Calculated properties

Compound, Symmetry, System, Method, D(E) averaged from about 0.4 eV below to about 0.4 eV above EF [states/eV per atom], E_strained − E_unstrained [meV/atom], Average in-plane stress (tensile positive) [GPa]
Nb4WSe10, "R3m, #160", (0001) in-plane biaxial strain of +1.5%, rVV10, 0.636, 5.376, 2.537